Calculated properties

With r²SCAN, we obtain for La8Ir3PdAu4 in R-3m, No. 166 a lattice parameter a of 8.502 Å and a unit cell dimension c of 21.57 Å.

Calculations on Sn-site Ni (Ni_Sn) in cassiterite (SnO2) (1-in-8 replacement) with DD-r2SCANH (remark: doubtful) yield a theoretical largest Eg near the Fermi energy of 2.275 eV. Measurements on undoped SnO2 (P42/mnm) find a band gap of 3.5 eV (approximate).